At the RPBE level, Cl solute at a symmetric Σ11 (332)/[1$\bar{1}$0] tilt boundary in BCC Mo (boundary loaded with 1.07 solute atoms per nm²) (remark: the same calculation in r2SCAN missed its lab check) shows a lowest segregation energy E$_{seg}$,min with respect to the most stable solute site in bulk Mo (negative if bound) of -1.46 eV.